Calculated properties

According to r2SCANh, HfCrRuAl (space group F-43m, #216) has a maximum local spin moment of 3.398 μB.
According to DFT (PBEsol), Ce₂PdIn₈ (space group P4/mmm, #123) ([100] axis strained uniaxially by +3%) has a maximum local spin moment of 0.533 μB, a total energy per atom referenced to zero strain of 6.451 meV atom⁻¹ and a uniaxial stress (tension positive) of 2.965 GPa.